NiCoFeMn in Pmm2 by GGA-PBEsol → energy of formation 0.01 eV/atom
TaNb2N3 in I4/mmm by PET-OMAD-S (machine-learned potential) → energy of formation -1.17 eV/atom
Si4GeSn3 in Cm by GGA-PBE (remark: doubtful: it includes the strain energy of another functional's geometry) → energy of formation 0.13 eV/atom
Cu2Pt in P-3m1 by GGA-PBE → energy of formation -0.11 eV/atom
strontium nitride iodide in R-3m by SevenNet-0 (machine-learned potential) → energy of formation -1.19 eV/atom
Hg2Mg4Se3Te3 in P3m1 by GGA-PBEsol → energy of formation -0.72 eV/atom
In6GaP7 in R3m by GGA-PBEsol → energy of formation -0.22 eV/atom
trimanganese carbide in Pnma by PET-OMat-S (machine-learned potential) → energy of formation -0.17 eV/atom; vs observed: formation enthalpy -15.1 kJ/mol (298 K)
PtNiSe2 in P-3m1 by TPSS (remark: doubtful: it includes the strain energy of another functional's geometry) → energy of formation -0.08 eV/atom
VReS2Se2 in P3m1 by PBE+D3(BJ) → energy of formation -0.57 eV/atom
CoMgO2 in P3m1 by GGA-PBE (remark: not the ground state) → energy of formation -1.65 eV/atom
PbRh6Eu12 in Im-3 by PBE+U → energy of formation -0.28 eV/atom
La2SbO2 in I4/mmm by LDA (remark: doubtful: it includes the strain energy of another functional's geometry) → energy of formation -2.85 eV/atom
Al3Rh2Ir in Cmmm by PW91 (remark: doubtful: it includes the strain energy of another functional's geometry) → energy of formation -1.04 eV/atom
CSiGe in Cm by GGA-PBE → energy of formation 0.38 eV/atom
Ta4NbVC4 in C2/m by GGA-PBE → energy of formation -0.61 eV/atom
ordered Si3.5Ge0.5C3 in R3m by r²SCAN+rVV10 (remark: doubtful: it includes the strain energy of another functional's geometry) → energy of formation -0.14 eV/atom
GeHfCSn in P3m1 by LDA (remark: doubtful: it includes the strain energy of another functional's geometry) → energy of formation 0.44 eV/atom
Bi4MnCrEu2 in Imm2 by PET-OMat-S (machine-learned potential) → energy of formation -0.25 eV/atom
AuLi3O3 in P4_2/mnm by GGA-PBE → energy of formation -1.42 eV/atom
ScCoPd in Imma by MACE-MPA-0 (machine-learned potential) → energy of formation -0.48 eV/atom
CdSi2 in R-3m by r²SCAN+D4 (remark: doubtful: it includes the strain energy of another functional's geometry) → energy of formation 0.32 eV/atom
Co3IrSi4 in R3 by GGA-PBEsol → energy of formation -0.70 eV/atom
AlGaSc2O6 in R3 by GGA-PBEsol → energy of formation -3.01 eV/atom